Simulation summary

LaPt₂Ga₄ (space group I4/mmm), face: (0 0 1)
functional: a learned potential, on slabs that it relaxed and DFT didn't
⟨γ⟩_Wulff (MLIP-relaxed slabs, not DFT-relaxed): 1.01 J m⁻²
surface area share of the dominant form in the equilibrium morphology (slabs relaxed by ML potential, not DFT): 36 %
Wulff shape flatness (MLIP-relaxed slabs, no DFT relaxation): 1.33
Wulff shape elongation (MLIP-relaxed slabs, no DFT relaxation): 1
sphericity Ψ of the Wulff construction from slabs optimized with a machine-learned interatomic potential and not with DFT: 0.93
relative area of the {001} form in the equilibrium morphology (slabs optimised with a machine-learning force field, not by DFT): 28 %

Ba₅Ru₆O₂₄ (space group P1̄)
functional: a learned potential, on slabs that it relaxed and DFT didn't
⟨γ⟩_Wulff (MLIP-relaxed slabs, not DFT-relaxed): 0.31 J m⁻²
surface area share of the dominant form in the equilibrium morphology (slabs relaxed by ML potential, not DFT): 40 %
Wulff shape flatness (MLIP-relaxed slabs, no DFT relaxation): 1.44
Wulff shape elongation (MLIP-relaxed slabs, no DFT relaxation): 1.3
sphericity Ψ of the Wulff construction from slabs optimized with a machine-learned interatomic potential and not with DFT: 0.84

K₃Y₂Zr₄Co₄Bi₅Se₂ (space group R3m)
functional: a learned potential, on slabs that it relaxed and DFT didn't
⟨γ⟩_Wulff (MLIP-relaxed slabs, not DFT-relaxed): 0.42 J m⁻²
surface area share of the dominant form in the equilibrium morphology (slabs relaxed by ML potential, not DFT): 73 %
Wulff shape flatness (MLIP-relaxed slabs, no DFT relaxation): 4.97
Wulff shape elongation (MLIP-relaxed slabs, no DFT relaxation): 1
sphericity Ψ of the Wulff construction from slabs optimized with a machine-learned interatomic potential and not with DFT: 0.61

BaW₂O₇ (space group P3̄)
functional: a learned potential, on slabs that it relaxed and DFT didn't
⟨γ⟩_Wulff (MLIP-relaxed slabs, not DFT-relaxed): 0.66 J m⁻²
surface area share of the dominant form in the equilibrium morphology (slabs relaxed by ML potential, not DFT): 52 %
Wulff shape flatness (MLIP-relaxed slabs, no DFT relaxation): 1.03
Wulff shape elongation (MLIP-relaxed slabs, no DFT relaxation): 1
sphericity Ψ of the Wulff construction from slabs optimized with a machine-learned interatomic potential and not with DFT: 0.92

Gd2S3 (space group Pnma)
functional: a learned potential, on slabs that it relaxed and DFT didn't
⟨γ⟩_Wulff (MLIP-relaxed slabs, not DFT-relaxed): 0.96 J m⁻²
surface area share of the dominant form in the equilibrium morphology (slabs relaxed by ML potential, not DFT): 32 %
Wulff shape flatness (MLIP-relaxed slabs, no DFT relaxation): 1.07
Wulff shape elongation (MLIP-relaxed slabs, no DFT relaxation): 1.05
sphericity Ψ of the Wulff construction from slabs optimized with a machine-learned interatomic potential and not with DFT: 0.93

β-Nb2N (space group P-31m)
functional: a learned potential, on slabs that it relaxed and DFT didn't
⟨γ⟩_Wulff (MLIP-relaxed slabs, not DFT-relaxed): 3.04 J m⁻²
surface area share of the dominant form in the equilibrium morphology (slabs relaxed by ML potential, not DFT): 41 %
Wulff shape flatness (MLIP-relaxed slabs, no DFT relaxation): 1
Wulff shape elongation (MLIP-relaxed slabs, no DFT relaxation): 1.07
sphericity Ψ of the Wulff construction from slabs optimized with a machine-learned interatomic potential and not with DFT: 0.96

MgSeO₄·2H₂O (space group R3)
functional: a learned potential, on slabs that it relaxed and DFT didn't
⟨γ⟩_Wulff (MLIP-relaxed slabs, not DFT-relaxed): 0.31 J m⁻²
surface area share of the dominant form in the equilibrium morphology (slabs relaxed by ML potential, not DFT): 51 %
Wulff shape flatness (MLIP-relaxed slabs, no DFT relaxation): 1
Wulff shape elongation (MLIP-relaxed slabs, no DFT relaxation): 1.03
sphericity Ψ of the Wulff construction from slabs optimized with a machine-learned interatomic potential and not with DFT: 0.90

ordered Ba₀.₅Sr₀.₅MgTaN₃ (space group P2/c)
functional: a learned potential, on slabs that it relaxed and DFT didn't
⟨γ⟩_Wulff (MLIP-relaxed slabs, not DFT-relaxed): 1.43 J m⁻²
surface area share of the dominant form in the equilibrium morphology (slabs relaxed by ML potential, not DFT): 20 %
Wulff shape flatness (MLIP-relaxed slabs, no DFT relaxation): 1.3
Wulff shape elongation (MLIP-relaxed slabs, no DFT relaxation): 1.01
sphericity Ψ of the Wulff construction from slabs optimized with a machine-learned interatomic potential and not with DFT: 0.94

LiMg2Ni3 (space group P63/mmc), face: (0 0 1)
functional: a learned potential, on slabs that it relaxed and DFT didn't
⟨γ⟩_Wulff (MLIP-relaxed slabs, not DFT-relaxed): 1.41 J m⁻²
surface area share of the dominant form in the equilibrium morphology (slabs relaxed by ML potential, not DFT): 20 %
Wulff shape flatness (MLIP-relaxed slabs, no DFT relaxation): 1.05
Wulff shape elongation (MLIP-relaxed slabs, no DFT relaxation): 1
sphericity Ψ of the Wulff construction from slabs optimized with a machine-learned interatomic potential and not with DFT: 0.98
relative area of the {001} form in the equilibrium morphology (slabs optimised with a machine-learning force field, not by DFT): 13 %

NaZn3GaSe5 (space group P213)
functional: a learned potential, on slabs that it relaxed and DFT didn't
⟨γ⟩_Wulff (MLIP-relaxed slabs, not DFT-relaxed): 0.41 J m⁻²
surface area share of the dominant form in the equilibrium morphology (slabs relaxed by ML potential, not DFT): 100 %
Wulff shape flatness (MLIP-relaxed slabs, no DFT relaxation): 1
Wulff shape elongation (MLIP-relaxed slabs, no DFT relaxation): 1
sphericity Ψ of the Wulff construction from slabs optimized with a machine-learned interatomic potential and not with DFT: 0.90

MgPtO2(OH)2 (space group P63/m)
functional: a learned potential, on slabs that it relaxed and DFT didn't
⟨γ⟩_Wulff (MLIP-relaxed slabs, not DFT-relaxed): 0.58 J m⁻²
surface area share of the dominant form in the equilibrium morphology (slabs relaxed by ML potential, not DFT): 77 %
Wulff shape flatness (MLIP-relaxed slabs, no DFT relaxation): 1
Wulff shape elongation (MLIP-relaxed slabs, no DFT relaxation): 2.86
sphericity Ψ of the Wulff construction from slabs optimized with a machine-learned interatomic potential and not with DFT: 0.81

Ta₃MoGa₂C₃ (space group R3m)
functional: a learned potential, on slabs that it relaxed and DFT didn't
⟨γ⟩_Wulff (MLIP-relaxed slabs, not DFT-relaxed): 1.98 J m⁻²
surface area share of the dominant form in the equilibrium morphology (slabs relaxed by ML potential, not DFT): 61 %
Wulff shape flatness (MLIP-relaxed slabs, no DFT relaxation): 1.13
Wulff shape elongation (MLIP-relaxed slabs, no DFT relaxation): 1
sphericity Ψ of the Wulff construction from slabs optimized with a machine-learned interatomic potential and not with DFT: 0.86

CsNaO (space group P2₁3)
functional: a learned potential, on slabs that it relaxed and DFT didn't
⟨γ⟩_Wulff (MLIP-relaxed slabs, not DFT-relaxed): 0.35 J m⁻²
surface area share of the dominant form in the equilibrium morphology (slabs relaxed by ML potential, not DFT): 52 %
Wulff shape flatness (MLIP-relaxed slabs, no DFT relaxation): 1
Wulff shape elongation (MLIP-relaxed slabs, no DFT relaxation): 1
sphericity Ψ of the Wulff construction from slabs optimized with a machine-learned interatomic potential and not with DFT: 0.94

Pr₂O₂Te (space group I4/mmm)
functional: a learned potential, on slabs that it relaxed and DFT didn't
⟨γ⟩_Wulff (MLIP-relaxed slabs, not DFT-relaxed): 0.92 J m⁻²
surface area share of the dominant form in the equilibrium morphology (slabs relaxed by ML potential, not DFT): 71 %
Wulff shape flatness (MLIP-relaxed slabs, no DFT relaxation): 1.36
Wulff shape elongation (MLIP-relaxed slabs, no DFT relaxation): 1
sphericity Ψ of the Wulff construction from slabs optimized with a machine-learned interatomic potential and not with DFT: 0.89

HfTa₂Bi (space group P4/nmm)
functional: a learned potential, on slabs that it relaxed and DFT didn't
⟨γ⟩_Wulff (MLIP-relaxed slabs, not DFT-relaxed): 0.61 J m⁻²
surface area share of the dominant form in the equilibrium morphology (slabs relaxed by ML potential, not DFT): 73 %
Wulff shape flatness (MLIP-relaxed slabs, no DFT relaxation): 5.3
Wulff shape elongation (MLIP-relaxed slabs, no DFT relaxation): 1
sphericity Ψ of the Wulff construction from slabs optimized with a machine-learned interatomic potential and not with DFT: 0.61

Ti₉Ge₂N₈ (space group P6₃/mmc), face: (1 0 8)
functional: a learned potential, on slabs that it relaxed and DFT didn't
⟨γ⟩_Wulff (MLIP-relaxed slabs, not DFT-relaxed): 1.99 J m⁻²
surface area share of the dominant form in the equilibrium morphology (slabs relaxed by ML potential, not DFT): 40 %
Wulff shape flatness (MLIP-relaxed slabs, no DFT relaxation): 1.83
Wulff shape elongation (MLIP-relaxed slabs, no DFT relaxation): 1
sphericity Ψ of the Wulff construction from slabs optimized with a machine-learned interatomic potential and not with DFT: 0.88
relative area of the {108} form in the equilibrium morphology (slabs optimised with a machine-learning force field, not by DFT): 1 %

GaSi2P3 (space group P4/m)
functional: a learned potential, on slabs that it relaxed and DFT didn't
⟨γ⟩_Wulff (MLIP-relaxed slabs, not DFT-relaxed): 0.71 J m⁻²
surface area share of the dominant form in the equilibrium morphology (slabs relaxed by ML potential, not DFT): 66 %
Wulff shape flatness (MLIP-relaxed slabs, no DFT relaxation): 1
Wulff shape elongation (MLIP-relaxed slabs, no DFT relaxation): 1.62
sphericity Ψ of the Wulff construction from slabs optimized with a machine-learned interatomic potential and not with DFT: 0.86

PbHf₂SnSe₂S₄ (space group P2₁/c)
functional: a learned potential, on slabs that it relaxed and DFT didn't
⟨γ⟩_Wulff (MLIP-relaxed slabs, not DFT-relaxed): 0.35 J m⁻²
surface area share of the dominant form in the equilibrium morphology (slabs relaxed by ML potential, not DFT): 37 %
Wulff shape flatness (MLIP-relaxed slabs, no DFT relaxation): 1.28
Wulff shape elongation (MLIP-relaxed slabs, no DFT relaxation): 2.11
sphericity Ψ of the Wulff construction from slabs optimized with a machine-learned interatomic potential and not with DFT: 0.82

Rb₃SrIO₆ (space group R3̄c)
functional: a learned potential, on slabs that it relaxed and DFT didn't
⟨γ⟩_Wulff (MLIP-relaxed slabs, not DFT-relaxed): 0.50 J m⁻²
surface area share of the dominant form in the equilibrium morphology (slabs relaxed by ML potential, not DFT): 76 %
Wulff shape flatness (MLIP-relaxed slabs, no DFT relaxation): 1
Wulff shape elongation (MLIP-relaxed slabs, no DFT relaxation): 2.87
sphericity Ψ of the Wulff construction from slabs optimized with a machine-learned interatomic potential and not with DFT: 0.82

ZnGeO3 (space group P4/mbm)
functional: a learned potential, on slabs that it relaxed and DFT didn't
⟨γ⟩_Wulff (MLIP-relaxed slabs, not DFT-relaxed): 0.50 J m⁻²
surface area share of the dominant form in the equilibrium morphology (slabs relaxed by ML potential, not DFT): 62 %
Wulff shape flatness (MLIP-relaxed slabs, no DFT relaxation): 1
Wulff shape elongation (MLIP-relaxed slabs, no DFT relaxation): 3.3
sphericity Ψ of the Wulff construction from slabs optimized with a machine-learned interatomic potential and not with DFT: 0.79

Gd₂Mo₃O₁₂ (space group P2₁3)
functional: a learned potential, on slabs that it relaxed and DFT didn't
⟨γ⟩_Wulff (MLIP-relaxed slabs, not DFT-relaxed): 0.63 J m⁻²
surface area share of the dominant form in the equilibrium morphology (slabs relaxed by ML potential, not DFT): 51 %
Wulff shape flatness (MLIP-relaxed slabs, no DFT relaxation): 1
Wulff shape elongation (MLIP-relaxed slabs, no DFT relaxation): 1
sphericity Ψ of the Wulff construction from slabs optimized with a machine-learned interatomic potential and not with DFT: 0.95

Bi₃O₄Cl (space group I23)
functional: a learned potential, on slabs that it relaxed and DFT didn't
⟨γ⟩_Wulff (MLIP-relaxed slabs, not DFT-relaxed): 0.44 J m⁻²
surface area share of the dominant form in the equilibrium morphology (slabs relaxed by ML potential, not DFT): 55 %
Wulff shape flatness (MLIP-relaxed slabs, no DFT relaxation): 1
Wulff shape elongation (MLIP-relaxed slabs, no DFT relaxation): 1
sphericity Ψ of the Wulff construction from slabs optimized with a machine-learned interatomic potential and not with DFT: 0.93

Zr₅In₄ (space group P4/mmm)
functional: a learned potential, on slabs that it relaxed and DFT didn't
⟨γ⟩_Wulff (MLIP-relaxed slabs, not DFT-relaxed): 1.61 J m⁻²
surface area share of the dominant form in the equilibrium morphology (slabs relaxed by ML potential, not DFT): 53 %
Wulff shape flatness (MLIP-relaxed slabs, no DFT relaxation): 1
Wulff shape elongation (MLIP-relaxed slabs, no DFT relaxation): 1.15
sphericity Ψ of the Wulff construction from slabs optimized with a machine-learned interatomic potential and not with DFT: 0.93

Tl₂TeO₆ (space group P4₂/mnm), face: (0 0 1)
functional: a learned potential, on slabs that it relaxed and DFT didn't
⟨γ⟩_Wulff (MLIP-relaxed slabs, not DFT-relaxed): 1.09 J m⁻²
surface area share of the dominant form in the equilibrium morphology (slabs relaxed by ML potential, not DFT): 58 %
Wulff shape flatness (MLIP-relaxed slabs, no DFT relaxation): 1
Wulff shape elongation (MLIP-relaxed slabs, no DFT relaxation): 1.31
sphericity Ψ of the Wulff construction from slabs optimized with a machine-learned interatomic potential and not with DFT: 0.93
relative area of the {001} form in the equilibrium morphology (slabs optimised with a machine-learning force field, not by DFT): 2 %